DFT results

Task: estimate the r2SCAN+rVV10 result for the reaction GeH4(g) → GeH3* + H* (dissociative adsorption) at two bonded surface atoms (bare Ge and bare Ge) on otherwise H-terminated Ge(110) (1.36 nm² slab cell) (remark: this method missed its lab check on barriers).
Answer: activation energy from the adsorbed state 0.79 eV, apparent activation energy (TS relative to the separated reactants) 0.47 eV, reverse activation barrier Ea(rev) 2.23 eV and energetic span of the reaction path (largest rise from any state to a later one) 0.79 eV

Task: estimate the optB88-vdW//r2SCAN+rVV10 result for the reaction Hacac → acac* + H* (by O-H scission; Hacac = acetylacetone (enol)) on a-Al₂O₃ slab with 7.2 surface OH per nm² (lateral cell area: 1.11 nm²) (remark: r2SCAN+rVV10 missed its lab check on barriers; a lower path may exist; one patch of a glass that a learned potential made; the slab has a lower form).
Answer: activation barrier from the adsorbed state 1.01 eV and apparent barrier (transition state vs. separated reactants) -0.52 eV